Calculated properties

r2SCAN+rVV10 run on slab model of the monoclinic HfO2 (-101) surface (P21/c, free-standing, 8 cation layers), after adsorption of 3 H2O per 35 Å² on each of the two surfaces (remark: not checked against measurements; sensitive to the arrangement of H) finished: mean bond length in cation layer 1 (counted from the face with the higher vacuum level) = 2.130 Å, mean bond length in cation layer 2 (counted from the face with the higher vacuum level) = 2.128 Å, mean bond length in cation layer 3 (counted from the face with the higher vacuum level) = 2.125 Å, mean bond length in cation layer 4 (counted from the face with the higher vacuum level) = 2.124 Å, mean bond length in cation layer 5 (counted from the face with the higher vacuum level) = 2.124 Å, mean bond length in cation layer 6 (counted from the face with the higher vacuum level) = 2.122 Å
r²SCAN run on amorphous InGaZnO4 (cooled at 3 K/ps), O atom (bonded to 1 In, 2 Ga and 1 Zn; 3.00 Å from the defect) at interstitial H (charge +1; as a hydroxyl; nearest metals Ga at 2.5 Å, Ga at 2.5 Å, In at 2.7 Å, In at 2.7 Å and In at 3.0 Å) (remark: not checked against measurements; a learned potential made the glass; without the cell's charged background, about 0.2 eV higher per unit of positive charge; with the core hole its sign may differ) finished: initial-state O 1s binding-energy shift (relative to its element's mean in the defect-free film) = 0.14 eV, initial-state O 1s binding-energy shift (relative to the same atom without the defect) = 0.15 eV
transition-state theory on HSE06-D3(BJ)//r2SCAN+rVV10 run on OH- and NH-terminated β-Si3N4(0001) (6.0 OH/nm², 6.0 NH/nm²), reaction [C4H12NSi]* + Ru(tmm)(CO)3 → [C4H12NSi]Ru(tmm)(CO)2* + CO (Ru(tmm)(CO)3 = tricarbonyl(trimethylenemethane)ruthenium) at a full inhibitor layer of bis(dimethylamino)dimethylsilane (bound by SiMe2(NMe2)2 + H* → SiC4H12N* + C2H7N; 2.0 per nm²), at a gas pressure of 10 Pa, in a 1.50 nm² simulation cell (remark: not checked against measurements; the slab has a lower form; with estimated vibrations) finished: Arrhenius activation energy of desorption of the gaseous product (250 °C) = 0.15 eV, log10 of the rate constant of desorption of the gaseous product in s⁻¹ (250 °C) = 12.8
HISS run on an N dangling bond (backed by two Si) with S in place of the N near the interface of Si4O5N2 on Si(001), 3.7 Å into the amorphous Si4O5N2 from interface 2 (remark: one site in one model; not checked against measurements) finished: passivation reaction energy (negative if exothermic) exchanging atoms with orthorhombic S8 and N2 molecules (Fermi level at mid-gap of Si) = -1.45 eV
rev-vdW-DF2//r2SCAN+rVV10 run on GaAs(110), with one OH on each top Ga and one H on each top As, etch step *Ga + *AsH + HF(g) + HF(g) → *Ga-F + *AsH-H + HF(g) (HF splitting its H-F bond over Ga and AsH, with a second HF as the proton's relay), 1.35 nm² cell (remark: not checked against measurements; a better way to the gas may need less; the surface is metastable, as it has a lower form) finished: desorption energy of the gaseous product = 0.45 eV
r2SCAN on rescaled PBEsol geometries run on cubic iron in No. 229, cleavage fracture on a (110) plane decorated with Ge_Fe substitutional defects, germanium sheet concentration 4.55/nm², equivalent to 1 in every 4 primitive planar cells, neutral supercell, split at an interlayer distance of 1.97 Å (remark: not checked against measurements) finished: relaxed work of separation (both faces together) = 4.41 J/m²
r2SCAN+rVV10 run on model native oxide of Mo: a-MoO3, 4.1 OH nm⁻², reaction O-H* + HfCp(NMe2)3 → O-Hf(C5H5)(NMe2)2* + HNMe2 (HfCp(NMe2)3 = (cyclopentadienyl)tris(dimethylamido)hafnium), slab cell with a surface area of 1.46 nm² (remark: not checked against measurements; one patch of a glass that a learned potential made) finished: reaction energy (from the separated reactants to the adsorbed products) = -2.49 eV, reaction energy (from the separated reactants to the separated products) = -1.73 eV, desorption energy of the gaseous product = 0.77 eV
GGA-PBEsol run on Al-doped ferroelectric orthorhombic ZrO2 (Pca2_1, 12.5% of cation sites) with charge-compensating vacancies on 3.12% of the O sites and the dopants successively filling adjacent cation planes perpendicular to the a axis, fully relaxed Zr28Al4O62 supercell, single-domain, x_1 along the long axis and x_3 along P, with P referenced to fluorite (remark: not checked against measurements; the polar phase is strongly distorted) finished: elastic constant C44 = 62 GPa, elastic constant C55 = 42 GPa, elastic constant C66 = 78 GPa
transition-state theory on rev-vdW-DF2//r2SCAN+rVV10 run on fluorinated anatase TiO2(001), with 4.7 terminal F per nm², etch step HF(g) → F (on 1 Ti) + H (on 1 O) (HF splitting its H-F bond, starting over Ti and O), 1.28 nm² cell (remark: not checked against measurements) finished: log10 of the rate of crossing the barrier in s⁻¹ (from the gas at 1 Torr, per free site, 250 °C) = 4.8, log10 of the rate of crossing the barrier in s⁻¹ (from the gas at 1 Torr, per free site, 600 °C) = 4.2
HSE run on a Si dangling bond (backed by two O and one Ge) with added OH near the interface of SiO2 on Ge(001), 1.1 Å into the amorphous SiO2 from interface 2 (remark: one site in one model; shallow levels aren't counted; a lower structure may be missing) finished: stable charge across the gap of Ge = 0.00 e
r2SCAN+rVV10 run on InEt3 adsorbed on bare wurtzite ZnO(10-10), undissociated, 0.75 molecules/nm² (remark: not checked against measurements; partly dissociated, with a bond stretched by over 18%; at best metastable, as a reacted form is lower in r2SCAN+rVV10) finished: adsorption energy (negative if bound) = -2.33 eV
ωB97M-V/SMD//B3LYP-D4 run on the second intermediate in the aqueous cleavage of the Si-N bond of Si(NH2)2F-NHSiH3 (a cluster model of silicon nitride) by acid hydrolysis with H3O⁺, 1 further explicit water, etchant at 1 mol/L, associative path; at this point: adduct finished: Si-N Wiberg bond order (bond to the leaving group) = 0.80, intrinsic atomic orbital charge on the central Si = 1.85 e, intrinsic atomic orbital charge on the leaving N = -1.19 e, Si-O Wiberg bond order (new bond) = 0.77
r²SCAN run on non-crystalline In–Ga–Zn oxide with [In]:[Ga]:[Zn] = 1:1:4, Zn atom (bonded to 4 O at 1.98 to 2.05 Å), defect-free, melt-quenched sample 3 (remark: such values missed their lab check; a learned potential made the glass) finished: quadrupole coupling C_Q of ⁶⁷Zn = 13.0 MHz, field-gradient asymmetry η = 0.81
optB88-vdW//rev-vdW-DF2 run on the reaction Al(CH3CH(CH2)CH3)3F* → Al(CH3CH(CH2)CH3)2F* + CH3CH(CH2)CH3* on Al-terminated Al3Ti(110) (remark: this method puts whole depositions too far uphill) finished: reaction energy (each species adsorbed separately) = -0.02 eV
ωB97M-V//PBE0-D3(BJ) run on gas-phase reaction SiH3(OtBu) → SiH3(OH) + Me2C=CH2 (remark: not checked against measurements) finished: reaction enthalpy at 298 K = 61.5 kJ/mol, Gibbs energy of reaction at 298 K and 1 bar = 11 kJ/mol, Gibbs energy of reaction at 500 K and 1 bar = -25 kJ/mol, Gibbs energy of reaction at 700 K and 1 bar = -60 kJ/mol
r²SCAN run on hexagonal tungsten carbide in No. 187, Mo_i center finished: Bader charge of Mo = 0.24 e, magnetic moment of Mo = 0.0 μB, relaxation volume = 19.2 Å³, shortest Mo-C distance = 2.16 Å, shortest Mo-W distance = 2.32 Å
ωB97M-V//ωB97X-D3(BJ) run on gas-phase ion-pair formation e⁻ + HfCl4(NCMe) → HfCl4⁻ + MeCN⁺ + e⁻, NCMe: acetonitrile (remark: not checked against measurements) finished: thermochemical threshold energy at 0 K = 11.43 eV
RPBE on rescaled r2SCAN geometries run on cubic aluminum in No. 225, suspended 0.45 nm diameter [100]-oriented nanowire, longitudinal transport at 300 K, 4 atoms per period (remark: not checked against measurements; run without spin, though it may be magnetic) finished: ballistic conductance = 3.99 G₀, ballistic conductance per cross-sectional area = 1.87 ×10¹⁵ S/m², ratio to the bulk's ballistic conductance per area = 1.23, ratio to the bulk's conductivity (at the same constant relaxation time) = 0.853
LAK + Boltzmann transport with a constant mean free path run on SrZnSi in P63/mmc, r2SCAN structure (remark: not checked against measurements) finished: transverse orbital magnetoresistance Δρ/ρ (averaged over three axes, with field times mean free path at 100 T nm) = 1.6 %, transverse orbital magnetoresistance Δρ/ρ (averaged over three axes, with field times mean free path at 1000 T nm) = 100 %, longitudinal orbital magnetoresistance Δρ/ρ (averaged over three axes, with field times mean free path at 100 T nm) = 0.062 %, longitudinal orbital magnetoresistance Δρ/ρ (averaged over three axes, with field times mean free path at 1000 T nm) = 1.8 %
r²SCAN run on hexagonal hafnium diboride in No. 191 finished: energy of formation = -1.1 eV per atom [observed: formation enthalpy -80 kcal/mol (298 K)]
RPBE + transition-state theory with r2SCAN vibrations run on tetragonal copper dialuminide in No. 140, Al_i center (remark: the same calculation in r2SCAN missed its lab check on diffusion in compounds; its lowest form is Al on Cu's site plus Cu interstitial) finished: log10 of the defect's own diffusion coefficient in cm²/s at 300 °C (along c) = -9.2
r²SCAN run on interstitial F at the Σ3 (112)[1-10] symmetric tilt grain boundary in fluorite CoSi2, with 0.96 solute atoms per square nanometre (remark: not checked against measurements) finished: segregation energy from the same sort of site in bulk CoSi2 (negative if bound) (most stable site) = -2.56 eV
LC-ωPBE-D3(BJ)/SMD//B3LYP-D4 run on the aqueous reaction H2O + GeF(SiH3)3 → GeF(OH)(SiH3)2 + SiH4, undissociated molecules at 1 mol/L in pure water, no explicit solvent (remark: checked against only a few measurements) finished: Gibbs energy of reaction at 25 °C = -15.6 kJ/mol
RPBE//PBE0-D3(BJ) run on gas-phase reaction Ni(Me-amd)2 → Ni(CH3NCNCH3)(Me-amd) + CH3, Me-amd: N,N'-dimethylacetamidinate (remark: not checked against measurements) finished: reaction enthalpy at 298 K = 269.7 kJ/mol